First-principles data

| crystal | space group | system | theory | remark | result |
|---|---|---|---|---|---|
| InGa3Se4 | P2/m | - | r2SCAN+D3(BJ) | - | average volume per atom 25.9 Å3/atom |
| 1T-titanium disulfide | - | F_S defect, 1 in 18 | r2SCAN+rVV10 | - | lattice parameter a 3.384 Å; cell length c 5.777 Å; mean dopant-site bond length (CN = 3) 2.196 Å; relative change in mean atomic volume -0.915 % |
| CuCoNiS4 | Imma | - | DFT (PBEsol) | - | mean density of states in a window of roughly ±0.4 eV centred on E_F 0.449 states/eV per atom |
| RuIr3 | #139 | Pd_Ru defect, 1 in 8 | DFT (r2SCAN) | - | lattice parameter a 3.831 Å; cell length c 7.661 Å; mean dopant-site bond length (CN = 12) 2.738 Å; relative change in mean atomic volume 0.278 % |
| A15 Nb3Si | Pm-3n | Ni substituting for Nb, 1 in 24 | DFT (PBEsol) | - | mean density of states in a window of roughly ±0.4 eV centred on E_F 0.889 states/eV per atom |
| PtAg2Cu3 | R3m | (11-20) surface, 8.1 Å film | DFT (PBEsol) | - | workfunction 4.57 eV |
| Cs2CuAuCl6 | I4/mmm | - | MACE-MPA-0 (machine-learned potential) | without LO-TO splitting | ω_max(Γ) 381 1/cm |
| Nb2Mo3 | R-3m | - | DFT-LDA | - | mean density of states in a window of roughly ±0.2 eV centred on E_F 0.587 states/eV per atom |
| Ga3PAs2 | #6 | P_i[0] defect, 24-atom cell | SCAN | - | calculated energy of the lowest unoccupied state relative to the highest occupied state 0.000 eV |
| Ca5Pd4Au | P4/mmm | (110) surface, 9.9 Å film | DFT (r2SCAN) | - | surface energy per unit area 0.77 J m⁻² |
| Be17Hf2 | #166 | Ti_Hf defect, 1 in 4 | DFT (PBEsol) | - | mean density of states in a window of roughly ±0.4 eV centred on E_F 0.169 states/eV per atom |
| FrPbSb(110) | #12 | 8.6 Å film | PET-MAD-S 1.6 (machine-learned potential) | - | surface energy per unit area 0.28 J m⁻² |
| CaSnTeO6 | P312 | (11-20) surface, 10.6 Å film | DFT (PBEsol) | - | valence band maximum below the vacuum level 6.96 eV |
| Zr2GaN | #160 | Va_N[0] defect, 28-atom cell | r2SCAN+D3(BJ) | - | mean density of states in a window of roughly ±0.4 eV centred on E_F 0.508 states/eV per atom |
| GaAlS2Se | Cm | (010) surface, 7.5 Å film | DFT (r2SCAN) | - | valence band maximum below the vacuum level 6.27 eV |
| ordered Sc2Te0.75Se2.25 | #5 | - | hybrid DFT (HSE06) | - | average volume per atom 25.6 Å3/atom |